First-principles data

We ran RPBE on substitutional C on Si sites at the MoSi2(110)/TiN(111) interface (tetragonal MoSi2, N-terminated TiN) (one solute per 0.71 nm² of interface, lattice-matched at 4:9 surface cells with a 0.1° twist, mismatch strain of 0.9% and 0.6% taken up by TiN) (remark: the same calculation in r2SCAN missed its lab check; an idealized interface, with no sites tried inside the TiN; the fracture surfaces are metastable) and found that its Rice-Wang change in the work of separation per solute atom (negative if embrittling) (solute on the TiN fracture surface) is 0.09 eV.

We ran r²SCAN+rVV10 on r²SCAN geometries on the recoil ejection of NH2 from the surface of AlN(10-10), with one NH2 on each top Al and one H on each top N (kick along the outward normal to the group NH2 as a whole, which has 1 N-Al bond to the surface and whose N lies 0.77 Å below the highest atom, 0.93 nm² cell at 0 K) (remark: not checked against measurements) and found that its frozen-atom removal energy (to take neutral NH2 far away with every atom frozen) is 4.79 eV.